Simulation summary

crystal  symmetry  case  method  remark  result  experiment
BiSb₃Se₃Te₃  -  neutral Se_Sb (next to 3 Se and 3 Te) in a sheet, 20-atom cell  GGA-PBEsol  -  vertical distance between the top and bottom atoms 7.556 Å; avg. 1NN radial relaxation around the defect (+ outward, − inward) 0.052 Å; maximum host-atom displacement 0.822 Å  -
H-LaBO3  P21/m  (010) surface, 5.1 Å film  GGA-PBE  -  conduction band minimum below the vacuum level 2.9 eV  -
Ca-Bi compound CaBi₂  Cmcm, #63  (001) surface, 11.3 Å film  GGA-PBEsol  -  theoretical E_gap 0.0 eV  bulk CaBi2 (Cmcm): band gap 0 eV (a metal, no gap)
R-manganese dioxide  -  (100) surface, 18.1 Å film  PBE+U  not the ground state  magnetic moment per atom 1.0 Bohr magnetons per atom  -
CsSbF6  R-3  (11-20) surface, 7.6 Å film  GGA-PBE  -  ionization potential (IP) 9.5 eV  -
ordered Sn₀.₁Ge₀.₁Si₀.₈  R3m, #160  Ga_Sn, 1 in 4  PET-OMat-S (machine-learned potential)  -  substitution energy E_sub -0.4 eV  -
CdHgSSe  R3m, #160  -  Stillinger-Weber (force field)  -  atomic volume 26 Å^3/atom  -
Ba₃SrMg₂P₃Cl₃  Cm, #8  -  GGA-PBEsol  -  density ρ 3.388 g/cm3; average nearest-neighbor distance 2.733 Å; a-axis length 18.46 Å; lattice parameter b 4.345 Å; lattice constant c 9.405 Å; lattice parameter β (conventional cell) 103.7 deg  -
Al₂TaNbN₄O₂  P1, #1  neutral V_Al (site 1 of 2), 30-atom cell  GGA-PBEsol  -  net magnetic moment of the simulation cell (spin only) 2.998 Bohr magnetons; max. atomic spin moment m_s 0.585 Bohr magnetons  -
cobalt aluminide  -  (110) thin film, about 10 Å thick, with Ti for the outermost Al  r²SCAN+rVV10  -  electron work function 4.9 eV  -
YSc₂N₃ (yttrium scandium nitride)  Cmcm, #63  -  r²SCAN  -  atomic volume 13 Å^3/atom  -
Li3NbS4  P-43m  As substituting for S, 25% As  r²SCAN  -  net magnetic moment of the simulation cell (spin only) 1 Bohr magnetons; max. atomic spin moment m_s 0.328 Bohr magnetons  -
SiGe  R3m  Mn substituting for Si (next to 1 Ge and 3 Si), under +2.4% of biaxial strain in the (0001) plane ({111} on the underlying cubic axes), 6.25% Mn  GGA-PBEsol  -  a-axis length 8.044 Å; lattice constant c 9.475 Å; average bond length at the dopant site (4 nearest neighbors) 2.399 Å; atomic volume change ΔΩ/Ω_0 -0.644 %  -
3R-tungsten disulphide  -  In_W, 1 in 16  HSE  -  theoretical largest energy gap near the Fermi level 0.628 eV; theoretical energy gap between occupied and unoccupied states 0.000 eV; max. atomic spin moment m_s 0.083 Bohr magnetons  undoped WS2 (3R, R3m): optical gap 2.07 eV
ordered Si₀.₅Sn₀.₂₅Ge₀.₂₅  P4̄m2, #115  -  GFN1-xTB (tight binding)  -  G_VRH 29.39 GPa; isotropic Young's modulus in the Voigt–Reuss–Hill (VRH) scheme 77.87 GPa; mixing energy relative to SiSn and SiGe in the F4̄3m structure -130.1 meV atom⁻¹; ν_H 0.325; longitudinal wave speed c_L in a polycrystal 5.243 km/s; aggregate shear-wave velocity V_S 2.671 km/s  -
GeCSi14  Pm  -  MACE-MPA-0 (machine-learned potential)  -  bulk modulus B_0 78 GPa  -
TiNbCN  C2/m  (010) surface, 7.7 Å film  GGA-PBEsol  -  surface energy γ 3.2 J/m2  -
NaSc₃HgAs₄ (sodium scandium mercury arsenide)  P4̄3m, #215  -  PET-OMat-S (machine-learned potential)  -  E_f -0.5 eV atom⁻¹  -
Sr₄Al₃GaSi₄H₄  P3m1, #156  -  PET-OMat-S (machine-learned potential)  -  E_f -0.4 eV atom⁻¹  -
β-tin silicon  I4₁/amd, #141  (110) surface, 8.5 Å film  GGA-PBE  -  surface energy γ 1.1 J/m2  Si (Fd-3m): surface energy 1.81 J/m² (single crystal, (110) face, double cantilever beam)
copper(II) oxide  P4₂/mmc, #131  neutral V_Cu, 32-atom cell  GGA-PBEsol  -  electronic density of states near the Fermi level (within about 0.4 eV) 0.534 states/eV per atom  -
Ni-Mn-Al compound Ni₄Mn₃Al  Im3̄m, #229  neutral Mn_Ni, 32-atom cell, from the pure elements  r²SCAN  doubtful: it includes the strain energy of another functional's geometry  formation enthalpy 1.6 eV  -
ordered Ta₀.₂₅Nb₀.₇₅N  C2, #5  -  BLYP  doubtful: it includes the strain energy of another functional's geometry  mixing energy relative to NbN and TaN in the I41md structure -3.007 meV atom⁻¹  -
Al₃AsSb₂  P4̄m2, #115  neutral Hᵢ, 24-atom cell  GGA-PBE  doubtful  net magnetic moment of the simulation cell (spin only) 0.319 Bohr magnetons; max. atomic spin moment m_s 0.026 Bohr magnetons  -